* Al2CTe (No. 122): DFT-r2SCAN volume 18.7 Å³ per atom
* La2SeS2 (No. 164): an optimally tuned hybrid (PBE-based) tuned share of exact exchange at short range 33.7 %, spread of the Wannier function that it's tuned on 2.82 Å²
* CaAg2S2 (P41212): r2SCAN+rVV10 density 5.24 g/cm³, cohesive energy 3.96 eV/atom
* Pb2B2O5 (No. 1): DFT-HSE06 lattice thermal conductivity along a at 300 K by the Boltzmann equation in HSE06 1.06 W/(m K), lattice thermal conductivity along b at 300 K by the Boltzmann equation in HSE06 1.02 W/(m K), lattice thermal conductivity along c at 300 K by the Boltzmann equation in HSE06 1.44 W/(m K), free path beyond which half of the heat is carried at 300 K by the Boltzmann equation in HSE06 28.6 nm, mean lattice thermal conductivity with one isotope of each element at 300 K by the Boltzmann equation in HSE06 1.19 W/(m K), share of the heat-carrying phonons' scattering that is by four-phonon collisions at 300 K by the Boltzmann equation in HSE06 14.8 %
* AgRhS2 (No. 160), (11-20) surface: r2SCAN+rVV10 surface energy 1.06 J/m²
* In3SbS6 (No. 11): HSE06 with spin-orbit coupling where it matters, at 300 K density-of-states mass of the electrons in HSE06 0.51 mₑ
* Pd2Au3In3 (No. 189): r2SCAN+rVV10 energy of formation -0.37 eV per atom
* Sr2La2O5 (No. 64): an independent-particle absorption spectrum (r2SCAN, shifted to HSE06's gap) photon energy at which absorption reaches 1 per μm 5.07 eV, long-wave birefringence by independent particles 0.033, spread of the onset of absorption between polarisations 0.55 eV, long-wave refractive index by independent particles 2.00, electronic permittivity by independent particles 3.98, absorption coefficient at 589 nm 0.00 per μm